(001)-oriented rock-salt nickel oxide surface, 10.2 Å film by GGA-PBE (remark: not the ground state; doubtful) → mean density of states in a window of roughly ±0.2 eV centred on EF 0.743 states/eV per atom, spin polarization around the Fermi energy -20.12 %, largest single-site spin moment (m_max) 1.148 μB
PbSnTe2, (110)-oriented slab, about 10 Å thick ({100} on the underlying cubic axes), with Cd for the outermost Sn by GGA-PBEsol (remark: doubtful) → mean density of states in a window of roughly ±0.2 eV centred on EF 0.150 states/eV per atom
Ni3C in R-3c, (10-10) surface, 6.5 Å film by DFT-LDA (remark: doubtful) → mean density of states in a window of roughly ±0.2 eV centred on EF 0.581 states/eV per atom
nickel monosilicide, (100)-oriented slab, about 8 Å thick, with Ge for the outermost Si by GGA-PBE → mean density of states in a window of roughly ±0.2 eV centred on EF 0.553 states/eV per atom
(11-20)-oriented WC-type niobium nitride surface, 4.4 Å film by GGA-PBEsol → mean density of states in a window of roughly ±0.2 eV centred on EF 0.820 states/eV per atom
(111)-oriented L12 Fe3Pd surface, 6.5 Å film by GGA-PBE → mean density of states in a window of roughly ±0.2 eV centred on EF 1.367 states/eV per atom, spin polarization around the Fermi energy -68.36 %
(110)-oriented IrNiSi2 surface in Pmm2, 6.7 Å film by DFT-LDA → mean density of states in a window of roughly ±0.2 eV centred on EF 0.393 states/eV per atom
(110)-oriented Mo2Cr surface in I4/mmm, 4.3 Å film by WC (remark: doubtful) → mean density of states in a window of roughly ±0.2 eV centred on EF 1.126 states/eV per atom
(110)-oriented CoNiGeSi surface in P4mm, 4.4 Å film by optB88-vdW → mean density of states in a window of roughly ±0.2 eV centred on EF 0.783 states/eV per atom
(010)-oriented orthorhombic ditungsten carbide surface, 9.1 Å film by GGA-PBEsol → mean density of states in a window of roughly ±0.2 eV centred on EF 0.553 states/eV per atom
Mo in Im-3m, (110) surface, 17.9 Å film by PW91 → mean density of states in a window of roughly ±0.2 eV centred on EF 0.786 states/eV per atom
ordered K0.5Na0.5Au in P4/mmm by DFT-LDA → mean density of states in a window of roughly ±0.2 eV centred on EF 0.151 states/eV per atom, mean Fermi speed 6.499 10⁵ m/s
PdPtSTe in R3m, isolated sheet, 2 layers by optB88-vdW → mean density of states in a window of roughly ±0.2 eV centred on EF 0.593 states/eV per atom
Ta2WSi6, (001)-oriented slab, about 13 Å thick ({0001} on the underlying hexagonal axes) by RPBE → mean density of states in a window of roughly ±0.2 eV centred on EF 0.578 states/eV per atom
TiTaSi4 in Amm2 by BLYP → mean density of states in a window of roughly ±0.2 eV centred on EF 0.445 states/eV per atom
(010)-oriented CoNiGe2 surface in Pmc21, 11.9 Å film by DFT-LDA → mean density of states in a window of roughly ±0.2 eV centred on EF 0.357 states/eV per atom